DFT results

## amorphous In-Ga-Zn oxide (In:Ga:Zn = 2:1:3), O atom (bonded to 2 In and 2 Zn at 1.94 to 2.25 Å), defect-free, quenched sample 1
r²SCAN with semicore states results
remark: such values missed their lab check; a learned potential made the glass
¹⁷O QCC (C_Q): 2.65 MHz